Calculations on an Al atom (bonded to 3 N, and to O of the surface) of intact adsorbed Al(NMe2)3 on a-Al₂O₃ with OH coverage of 7.2 nm⁻² (coverage 0.90 × 10¹⁴ cm⁻²) with PBEsol ΔSCF on r2SCAN+rVV10 geometries (remark: its lab check passed, but had no case like this; one small patch, and a learned potential made the glass; the surface is metastable, as it has a lower form; its calibration, in a metal, may not carry over; at best metastable, as a reacted form is lower; a bond of the surface opens) yield an Al 2p3/2 binding energy (referenced to the vacuum level of the adsorbate-free surface, calibrated to one measured line) of 78.66 eV.